{"formula": "HCHO adsorbed on a free monolayer of MoS2", "case": "coverage 0.72 per nm², intact", "xc": "ωB97M-V//r2SCAN+rVV10", "remark": "not checked against measurements", "adsorption energy (negative if bound) [eV]": -0.20}
{"formula": "gaseous NbH", "case": "name: niobium monohydride", "xc": "ωB97M-V//ωB97X-D3(BJ)", "remark": "a ground state's spin is unsure", "Nb 5s share of the extra electron's orbital in the relaxed anion [%]": 75, "Nb 4d share of the extra electron's orbital in the relaxed anion [%]": 9, "H 1s share of the extra electron's orbital in the relaxed anion [%]": 5, "share of the extra electron's orbital in the relaxed anion that lies outside the free atoms' occupied shells [%]": 11, "root-mean-square radius of the extra electron's orbital in the relaxed anion [Å]": 2.8}
{"formula": "m-phase HfO₂ (P21/c), La dopant at 6.25% of cation sites, O vacancies at 1.56% (charge-compensating) and 3.12% (uncompensated) of O sites", "case": "no applied stress, one SQS realization with cell contents Hf₃₀La₂O₆₁", "xc": "HSE06", "remark": "not checked against measurements", "mean static permittivity (at fixed strain)": 18.1, "mean optical permittivity": 4.58, "lowest principal static permittivity (at fixed strain)": 15.3, "middle principal static permittivity (at fixed strain)": 18.6, "highest principal static permittivity (at fixed strain)": 20.4}
{"formula": "gaseous In(CH2Ph)Cl2⁻", "case": "doublet, anion of: (benzyl)dichloroindium", "xc": "ωB97X-D3(BJ)", "In-C distance (center to ligand) [Å]": 2.230, "In-Cl distance (center to ligand) [Å]": 2.461, "C-In-Cl angle [degrees]": 103, "Cl-In-Cl angle [degrees]": 106}
{"formula": "[Mg(H₃SiO₄)(H₂O)₅]+ (solvent: water)", "case": "octahedral, singlet, ligand bound by 1 O, protonated at O ×3; ligand, in any protonation state: silicate", "xc": "B3LYP-D4/C-PCM with no outer waters", "highest harmonic wavenumber [cm-1]": 3841}
{"formula": "decomposition of surface-bound SiCl₂ to surface-bound SiCl and chlorine adatom on Rh(111)", "xc": "optB88-vdW//rev-vdW-DF2", "remark": "the same calculation in rev-vdW-DF2 missed its lab check", "activation barrier from the adsorbed reactant [eV]": 0.11, "energy of the transition state relative to the gas-phase reactant [eV]": -3.23}
{"formula": "polar orthorhombic (Pca21) HfO2 with Zn on 9.38% of the cation sites and compensating vacancies on 4.69% of the O sites", "case": "stress-free, one quasi-random Hf29Zn3O61 cell, single domain, axis 1 the long one and 3 along the polarization as counted from fluorite", "xc": "PBEsol", "remark": "not checked against measurements", "elastic constant C44 [GPa]": 65, "elastic constant C55 [GPa]": 67, "elastic constant C66 [GPa]": 91}
{"formula": "a-InGaZnO₄ cooled at a rate of 3 × 10¹² K/s", "case": "O atom (bonded to 3 Ga; 2.78 Å from the defect) at interstitial H (charge -1; as a hydroxyl; nearest metals Ga at 2.4 Å, Ga at 2.5 Å, Zn at 2.5 Å, Ga at 2.6 Å and In at 2.7 Å)", "xc": "r2SCAN", "remark": "such values missed their lab check; a learned potential made the glass; metals trap two of the electrons, and in HSE06 such forms are almost never as stable as charge +1; includes a lasting rearrangement of the glass", "quadrupole coupling C_Q of ¹⁷O [MHz]": 6.33, "field-gradient asymmetry η": 0.17}
{"formula": "monoclinic ZrO₂", "case": "Li incorporated on the Zr sublattice, spin-polarized, total moment 1 μB at charge state 0 and 0 μB at charge state -1", "xc": "HISS", "remark": "such barriers missed their lab check, and real ones can be far lower", "classical capture barrier from the configuration-coordinate curves (electron capture at charge 0) [eV]": 0.98, "Marcus capture barrier (electron capture at charge 0) [eV]": 0.79}
{"formula": "O at the Σ17 (530)[001] symmetric tilt boundary in bcc Mo", "case": "lowest-energy interstitial site, one solute atom per 0.87 nm²", "xc": "r2SCAN", "remark": "this method missed its lab check", "segregation energy from an interstitial site in bulk Mo (negative if bound) [eV]": -2.30}
{"formula": "β-Si₃N₄(0001) slab terminated by 6.0 NH₂ and 6.0 NH per square nanometer of surface", "case": "N atom (in F5H5HfN3W; bonded to 2 H and Hf) of the adsorbed product of the step Hf-N-H* + WF6 → Hf-N-WF5* + HF (earlier: HfCl4 binds at N-H and loses Cl as HCl, then NH3 replaces the grafted group's Cl with NH2, releasing HCl (three times)), surface concentration Γ = 0.67 nm⁻²", "xc": "r2SCAN ΔSCF on r2SCAN+rVV10 geometries", "remark": "not checked against measurements; the product may have lower forms", "core-level N 1s binding-energy shift (relative to N bonded to 3 H in gaseous NH3) [eV]": -4.47, "initial-state part of the N 1s shift (relative to N bonded to 3 H in gaseous NH3) [eV]": -1.67, "final-state (screening) part of the N 1s shift (relative to N bonded to 3 H in gaseous NH3) [eV]": -2.80}
{"formula": "gas-phase ligand exchange between RuF₅ and SiH₂Cl₂ to form RuClF₄ and SiH₂ClF", "xc": "PW6B95-D3(BJ)//ωB97X-D3(BJ)", "remark": "not checked against measurements", "activation enthalpy at 298 K (from separated reactants, quartet path) [kJ/mol]": -58.4}
{"formula": "hydroxylated monoclinic HfO₂(1̄11) with 2.3 terminal and 2.3 bridging OH/nm²", "case": "reaction O-H* + (O)2Hf(NMe2)2* → (O)3Hf(NMe2)* + HNMe2 (later ligand exchange; following O-H* + Hf(NMe2)4 → O-Hf(NMe2)3* + HNMe2 and then O-H* + O-Hf(NMe2)3* → (O)2Hf(NMe2)2* + HNMe2; the grafted Hf is bonded to four O of the surface), surface supercell of 1.31 nm²", "xc": "r2SCAN+rVV10", "remark": "not checked against measurements; may be largely strain; the initial surface has a lower form", "reaction energy (to the separated products) [eV]": 1.84, "reaction energy (to the adsorbed products, before desorption) [eV]": 0.04}
{"formula": "an isolated pair of neutral C and P atoms", "case": "lowest electronic state found, relative to the separate atoms", "xc": "scalar-relativistic ωB97M-V", "remark": "not checked against measurements", "interaction energy (0.3 Å apart) [eV]": 970.8, "interaction energy (0.35 Å apart) [eV]": 673.3, "interaction energy (0.4 Å apart) [eV]": 477.5, "interaction energy (0.45 Å apart) [eV]": 346.6, "interaction energy (0.5 Å apart) [eV]": 257.5, "interaction energy (0.6 Å apart) [eV]": 151.9}
{"formula": "2,4-dimethyl-1,3-pentadiene adsorbed on α-cristobalite SiO2(101) with 4.9 single silanols per nm²", "case": "intact molecule, surface coverage 0.61 nm^-2", "xc": "ωB97M-V//r2SCAN+rVV10", "remark": "the same calculation in r2SCAN+rVV10 missed its lab check", "adsorption energy (negative if bound) [eV]": -0.69}
{"formula": "bare TiN(100)", "case": "MoOCl4 adsorbed on a full inhibitor layer of pyridine (bound by pyridine → C5H4N* + ½ H2; 4.5 per nm²), less one molecule per cell,, 1.78 nm² cell", "xc": "rev-vdW-DF2//r2SCAN+rVV10", "remark": "not checked against measurements", "molecular adsorption energy (negative if bound) [eV]": -2.42}